Computed values

Calculations on Ca2YZn6 in P6/mmm with r²SCAN yield a nearest neighbours (Zn–Zn) of 2.55 Å, a nearest neighbours (Ca–Zn) of 3.15 Å and a nearest neighbours (Y–Zn) of 3.15 Å.
Calculations on Cu5Ge2S7 in Cc with r²SCAN yield a volume of 18.1 Å³/atom.
With r²SCAN, we obtain for Cu2InGaS4 in I-4 a bulk over shear modulus of 2.45, a longitudinal sound speed of 5.16 km/s, a transverse sound speed of 2.65 km/s, a mean sound speed of 2.97 km/s, a Debye temperature of 326 K and a minimum lattice thermal conductivity of 0.79 W/(m K).
Calculations on Y2Pt4AgGa3 in P-4m2 with r²SCAN yield a nearest neighbours (Pt–Ga) of 2.43 Å, a nearest neighbours (Pt–Ag) of 2.72 Å and a nearest neighbours (Y–Pt) of 3.03 Å.
With r²SCAN, we obtain for ordered Hf0.5Zr0.5Cu3 in R-3 a plasma frequency of 3.75 eV, a rms Fermi velocity of 3.29 ×10⁵ m/s, a resistivity times mean free path of 13.2 ×10⁻¹⁶ Ω m², a lowest plasma frequency of 3.51 eV, a highest plasma frequency of 4.18 eV and a resistivity times mean free path along best axis of 11.1 ×10⁻¹⁶ Ω m².
Calculations on Ba2CdNpS5 in Cmc21 with r2SCAN+rVV10 yield a mean electron effective mass of 12.00 m_e.
With r²SCAN, we obtain for ordered Hf0.5Zr2.5N2 in C2/m a states at the Fermi level per eV per atom of its element (Hf 5d) of 0.26, a states at the Fermi level per eV per atom of its element (Zr 4d) of 0.77 and a states at the Fermi level per eV per atom of its element (N 2p) of 0.10.
With r²SCAN, we obtain for Ta2V3Ni in R-3m a nearest neighbours (V–V) of 2.45 Å, a nearest neighbours (V–Ni) of 2.51 Å and a nearest neighbours (Ta–Ni) of 2.87 Å.
Calculations on YCoF7 in P2_1/c with r2SCAN+U yield a mean Bader basin volume (Y) of 11.8 Å³, a mean Bader basin volume (Co) of 6.1 Å³ and a mean Bader basin volume (F) of 13.5 Å³.
Calculations on BaPt2InSn in P2_1/m with r²SCAN yield a states at the Fermi level per eV per atom of its element (Ba 5d) of 0.61, a states at the Fermi level per eV per atom of its element (Pt 5d) of 0.27, a states at the Fermi level per eV per atom of its element (In 5s) of 0.053, a states at the Fermi level per eV per atom of its element (In 5p) of 0.73, a states at the Fermi level per eV per atom of its element (Sn 5s) of 0.068 and a states at the Fermi level per eV per atom of its element (Sn 5p) of 0.56.
Calculations on NiPd2Pt5 in I4/mmm with r²SCAN yield a density of 17.6 g/cm³.
Calculations on InHfNbO6 in P-31c with r²SCAN yield a mean electron effective mass of 0.98 m_e.